Computed values

Formula	Case	Method	Remark	Thermochemical threshold Eth(0 K) [eV]
the gas-phase dissociative ionization e⁻ + MgCp2 → MgCp + Cp⁺ + 2 e⁻	-	B2GP-PLYP-D3(BJ)//ωB97X-D3(BJ)	not checked against measurements	11.66
the gas-phase dissociative electron attachment e⁻ + Ta(SiMe3)F4 → Ta(SiMe3)F3⁻ + F	-	r2SCAN-D4//ωB97X-D3(BJ)	not checked against measurements	5.24
the gas-phase ion-pair formation e⁻ + TaOI → TaI⁺ + O⁻ + e⁻	-	B2GP-PLYP-D3(BJ)//ωB97X-D3(BJ)	not checked against measurements; a ground state's spin is unsure	14.00
the gas-phase dissociative electron attachment e⁻ + SnH(NH2) → SnH + NH2⁻	-	ωB97M-V//ωB97X-D3(BJ)	not checked against measurements	2.50
loss of H⁻ from H2S2 on gas-phase electron attachment to leave neutral HSS	parent molecule: disulfane	PBE0-D3(BJ)//ωB97X-D3(BJ)	not checked against measurements	2.38
ionizing collision of an electron with a free HfOCl molecule producing HfCl + O⁺ + 2e	-	CCSD(T)//ωB97X-D3(BJ)	not checked against measurements	20.95
gas-phase dissociative ionization e⁻ + Ta(iPr)F4 → TaF4 + iPr⁺ + 2 e⁻	-	r2SCAN-D4//ωB97X-D3(BJ)	not checked against measurements	9.99
the gas-phase dissociative electron attachment e⁻ + Al(OEt) → Al⁻ + OEt	-	r2SCAN-D4//ωB97X-D3(BJ)	not checked against measurements; a structure keeps a stray imaginary mode	4.19